DFT results

Within HISS, a neutral tantalum-on-arsenic antisite defect (8-fold site) in tantalum diarsenide (C2/m, monoclinic) (supercell of 36 atoms) is found to have a computed energy gap between occupied and unoccupied states of 0.131 eV. The (100) facet of ruthenium monoboride (Immm, orthorhombic) (t_film = 7.2 Å) was studied in DFT-PBEsol, where its N(E) within ~0.2 eV of EF equals 0.619 states/eV per atom. The (11-20) facet of Zn3HgCdTe5 (R3m, rhombohedral) (t_film = 8.8 Å) was studied in DFT-r2SCAN, where its IP equals 5.43 eV. Tin incorporated on the silicon sublattice (site 3 of 3) in 5H-AlCaSi (1 out of 20) was studied in MACE-MPA-0 (machine-learned potential), where its substitutional energy equals 0.32 eV. Tungsten incorporated on the molybdenum sublattice in MoNb2Si2 (P4/mbm, tetragonal) (1 out of 6) was studied in DFT-PBEsol, where its substitutional energy equals 0.27 eV. The (001) facet of Sn2Au3Ge2 (C2/m, monoclinic) (t_film = 18.7 Å) was studied in PET-OMat-S (machine-learned potential), where its surface energy equals 0.67 J m⁻². The (110) facet of ZnBa (Pm-3m, cubic) (t_film = 16.9 Å) was studied in DFT-r2SCAN, where its surface energy equals 0.50 J m⁻². I substituting for Se in Y2TeSe (P63/mmc) (1 in 8) was studied in DFT-HSE06, where its N(E) within ~0.4 eV of EF equals 0.333 states/eV per atom. Within DFT-PBEsol, molybdenum trioxide (P4/nmm, tetragonal) is found to have a G_VRH of 76.72 GPa, a Hill Young's modulus EH of 190.0 GPa, a C11 of 291.9 GPa, a C12 of 158.4 GPa, a C13 of 63.96 GPa and a C44 of 45.75 GPa. Platinum incorporated on the nickel sublattice in NiHf4Si (I422, tetragonal) (1 out of 4) was studied in DFT-PBEsol, where its substitutional energy equals -1.16 eV. Within r2SCAN+SOC, AgMgCa4 (P4/mmm, tetragonal) is found to have a N(E) within ~0.4 eV of EF of 0.844 states/eV per atom. The (11-20) surface of CsBrF6 (R-3m) (11.5 Å film) was studied in DFT-HSE06, where its CBM depth below vacuum equals 4.02 eV. The (001) facet of Ga2Zn3Ag2 (C2/m, monoclinic) (t_film = 19.6 Å) was studied in DFT-PBEsol, where its N(E) within ~0.2 eV of EF equals 0.289 states/eV per atom. The (11-20) facet of Al2GaBP4 (P3m1, trigonal) (t_film = 3.7 Å) was studied in DFT-r2SCAN, where its surface energy equals 0.54 J m⁻². Within HSEsol, the (110) facet of Bi3CuO6 (P2/m, monoclinic) (t_film = 6.3 Å) (remark: doubtful: it includes the strain energy of another functional's geometry) is found to have a surface energy of 0.28 J m⁻². A neutral Sn interstitial in Ag6InSn (P-6m2) (24-atom cell) was studied in mBEEF (remark: doubtful), where its N(E) within ~0.4 eV of EF equals 0.260 states/eV per atom. The (100) surface of Cu2GeSTe2 (Imm2) (8.3 Å film) was studied in DFT-PBEsol, where its surface energy equals 0.39 J m⁻². Within DFT-PBEsol, the (010) facet of Ga2IrO6 (Pnnm, orthorhombic) (t_film = 10.3 Å) is found to have a work function Φ of 6.65 eV. Within PET-OMAD-S (machine-learned potential), BeHg3CdSTe4 (Pm, monoclinic) is found to have a V/N of 30.0 Å³/atom. The (110) facet of Mo3W (Fm-3m, cubic) (t_film = 6.7 Å) was studied in r2SCAN+SOC, where its computed bandgap energy equals 0.00 eV. Within r2SCAN+D3(BJ), arsenic incorporated on the tellurium sublattice in Ga4TeSe3 (P21/m, monoclinic) (1 out of 4) is found to have a lattice parameter a of 6.638 Å, a cell parameter along the b axis of 3.842 Å, a lattice parameter c of 16.01 Å, an average distance from the impurity site to the 3 nearest atoms of 2.399 Å and a relative change in volume per atom of -2.558 %. A neutral vacancy on the barium sublattice (next to 12 Ba and 2 Ca) in CaBa3 (P4/mmm, tetragonal) (Ca-rich limit, 32-atom supercell) was studied in DFT-r2SCAN, where its defect formation energy equals 1.00 eV. Molybdenum incorporated on the copper sublattice in CuBa2O3 (Immm, orthorhombic) (1 out of 5) was studied in DFT-r2SCAN, where its N(E) within ~0.4 eV of EF equals 0.187 states/eV per atom. Within DFT-r2SCAN, NiAlMo8W2 (P-1, triclinic) is found to have an incompressibility of 251 GPa.